{"formula": "FeCoB2", "sg": "Pmc21", "case": "(010) surface, 3.9 Å film", "xc": "DFT (PBEsol)", "electron work function [eV]": 4.77}
{"formula": "sodium tetrasulfide(110)", "sg": "I-42d", "case": "6.9 Å film", "xc": "PBE+D3", "electron affinity χ [eV]": 3.34}
{"formula": "Ga₂CO", "sg": "R3m", "case": "F on the O site, 1 in 7", "xc": "DFT (PBEsol)", "ΔE_sub [eV]": 0.81}
{"formula": "tetradymite-type Sb₂SeTe₂", "case": "free-standing 2D crystal, 1 layer", "xc": "HSE06 hybrid DFT", "electron affinity χ [eV]": 4.14}
{"formula": "cubic perovskite BaRuO3", "sg": "Pm-3m", "xc": "DFT (PBE)", "bulk elastic modulus [GPa]": 152}
{"formula": "AgCuBr₂", "sg": "P3m1", "xc": "DFT-LDA", "remark": "doubtful: the gap is so narrow that the bands may be crossed or inverted", "calculated bandgap [eV]": 0.08}
{"formula": "In₃GaTe₂Se₂", "sg": "P3m1", "case": "I on the Te site (next to 3 In), 12.5% I", "xc": "PBE+D3(BJ)", "unit cell dimension a [Å]": 4.107, "lattice constant c [Å]": 16.98, "mean dopant-site bond length (CN = 3) [Å]": 2.975, "relative change in volume per atom [%]": 0.708}
{"formula": "titanium(10-10)", "sg": "P6/mmm", "case": "10.6 Å film", "experimental value": "Ti (P63/mmc): mean surface energy = 1.7 J/m²", "xc": "WC", "remark": "doubtful: it includes the strain energy of another functional's geometry", "surface formation energy [J m-2]": 2.55}
{"formula": "rock-salt indium nitride(001)", "sg": "Fm-3m", "case": "9.3 Å film", "xc": "revPBE+D3(BJ)", "surface formation energy [J m-2]": 1.35}
{"formula": "Al7P4As3", "sg": "R3m", "case": "Sn substituting for P (site 1 of 4), 8.33% Sn", "xc": "DFT (PBE)", "remark": "doubtful: the moment doesn't fit the electron count, so bands are partly filled on this k-mesh", "total spin moment per cell [μB]": 0.556, "largest atomic spin magnetic moment [μB]": 0.103}
{"formula": "Sc₃In₂N₅(100)", "sg": "C2/m", "case": "4.6 Å film", "xc": "DFT (PBEsol)", "average nearest-neighbour interatomic distance [Å]": 2.120, "distance between the top and bottom atomic planes of the slab [Å]": 3.506, "minimum interatomic distance [Å]": 2.028}
{"formula": "monoclinic zirconia(001)", "sg": "P2₁/c", "case": "5.2 Å film", "experimental value": "ZrO2 (phase not stated): electron affinity = 2.5 eV", "xc": "HSE06@PBE", "electron affinity χ [eV]": 2.41}
{"formula": "perovskite lanthanum lutetium oxide(100)", "case": "9.0 Å film", "xc": "DFT (PBE)", "ionization energy [eV]": 5.34}
{"formula": "4H-tin disulfide", "sg": "P6₃mc", "case": "free-standing 2D crystal, 1 layer", "experimental value": "SnS2 (P-3m1): electron affinity = 4.24 eV", "xc": "PBE+D3(BJ)", "electron affinity χ [eV]": 5.17}
{"formula": "2H-tungsten ditelluride", "sg": "P6₃/mmc", "case": "free-standing 2D crystal, 1 layer", "xc": "MS2", "electron affinity χ [eV]": 3.71}
{"formula": "MgZnO2", "sg": "Pmmn", "case": "(100) surface, 6.1 Å film", "xc": "MACE-MPA-0 (machine-learned potential)", "remark": "doubtful: the cells may differ in a second way, such as a distortion that only some of them made, so their differences needn't come from the stated change", "surface formation energy [J m-2]": 0.97}
{"formula": "WCr₂P₃", "sg": "P-6m2", "case": "Fe on the Cr site, 1 in 8", "xc": "r²SCAN+rVV10", "remark": "doubtful", "electronic density of states near the Fermi level (within about 0.4 eV) [states/eV per atom]": 0.445, "spin polarization P close to the Fermi level [%]": -13.03, "total spin moment per cell [μB]": 3.257, "largest atomic spin magnetic moment [μB]": 1.810}
{"formula": "NiCu₄(10-11)", "sg": "R-3m", "case": "8.6 Å film", "xc": "EAM (force field)", "surface formation energy [J m-2]": 2.35}
{"formula": "AlTaCSi", "sg": "R3m", "xc": "r2SCAN meta-GGA", "electronic density of states near the Fermi level (within about 0.2 eV) [states/eV per atom]": 0.251, "mean Fermi speed [10⁵ m/s]": 6.713}
{"formula": "Sn₂S₃Se", "sg": "Pm", "case": "free-standing 2D crystal, 2 layers", "xc": "PBE+D3(BJ)", "average nearest-neighbour interatomic distance [Å]": 2.606, "distance between the outermost atomic planes [Å]": 9.066, "average spacing between neighboring layers [Å]": 5.845}
{"formula": "HfZr", "sg": "P-6m2", "xc": "DFT (PBEsol)", "electronic density of states near the Fermi level (within about 0.4 eV) [states/eV per atom]": 0.981}
{"formula": "TiMoN(110)", "sg": "I4₁md", "case": "5.9 Å film", "xc": "DFT (PBE)", "electronic density of states near the Fermi level (within about 0.2 eV) [states/eV per atom]": 0.952}
{"formula": "Na₂LiF₃", "sg": "P-3m1", "xc": "DFT (PBE)", "mean atomic volume [Å³ per atom]": 11.5}
{"formula": "beta-ditantalum nitride(10-10)", "case": "18.2 Å film", "xc": "DFT (PBE)", "electronic density of states near the Fermi level (within about 0.2 eV) [states/eV per atom]": 0.501}